{"compound": "LaLiGe2", "space_group": "Pnma, no. 62", "system": "r2SCAN structure, axes b < a < c", "method": "r2SCAN + Boltzmann transport with a constant mean free path", "remark": "this method missed its lab check; the bands' parts of the mean Hall coefficient nearly cancel, so unequal scattering could change even its sign; so anisotropic that a polycrystal's value can lie far from the mean", "ordinary weak-field Hall coefficient at 295 K (negative if electron-like) (field along a) [×10⁻¹⁰ m³/C]": -0.066, "ordinary weak-field Hall coefficient at 295 K (negative if electron-like) (field along b) [×10⁻¹⁰ m³/C]": -7.24, "ordinary weak-field Hall coefficient at 295 K (negative if electron-like) (field along c) [×10⁻¹⁰ m³/C]": 3.08, "ordinary weak-field Hall coefficient at 295 K (negative if electron-like) (averaged over directions) [×10⁻¹⁰ m³/C]": -1.41}
{"compound": "auricupride (AuCu3)", "system": "r2SCAN structure", "method": "r2SCAN + Boltzmann transport with a constant relaxation time", "remark": "this method missed its lab check on Hall coefficients for a constant mean free path; the mean Hall coefficient's sign depends on the scattering that is assumed", "ordinary weak-field Hall coefficient at 295 K (negative if electron-like) [×10⁻¹⁰ m³/C]": 0.133}